NbVN2 (Pmm2, orthorhombic); DFT-r2SCAN; computed E_g: 0.0 eV
Au5W (P2/m, monoclinic); DFT-r2SCAN; computed E_g: 0.0 eV
ZrHfPb2O6 (R3, rhombohedral); DFT-r2SCAN; computed E_g: 3.4 eV
Zn4CdSeTe4 (R3m, rhombohedral), ε_biax = -2.4% in the (10-10) plane; HISS; computed E_g: 1.6 eV